Ba₂Ga₃Pt (space group Pmm2); DFT-r2SCAN; volume 27.7 Å³/atom
PdAuAl (space group Cmcm); DFT-r2SCAN; volume 15.3 Å³/atom
Ga₃SnY₄ (space group Imm2); DFT-r2SCAN; volume 24.8 Å³/atom
NiGeSbO6 (space group P-31c); r2SCAN+U; volume 10.6 Å³/atom
Li₃Mn₄O₈ (space group C2/m); r2SCAN+U; volume 9.6 Å³/atom
Hf₂SbSe₂ (space group R3̄m); r2SCAN+rVV10; volume 24.9 Å³/atom
HoBiBr6 (space group C2); r2SCAN+rVV10; volume 34.6 Å³/atom
Ba6MgGa2 (space group Immm); DFT-r2SCAN; volume 46.4 Å³/atom
half-Heusler RuSbTa; DFT-r2SCAN; volume 19.4 Å³/atom
CuF₈Li₂Rh (space group Cmmm); r2SCAN+U; volume 11.0 Å³/atom
AuHf₂Mo (space group P4/mmm); DFT-r2SCAN; volume 18.7 Å³/atom
BaCu₄Se₃ (space group Cmcm); DFT-r2SCAN; volume 20.0 Å³/atom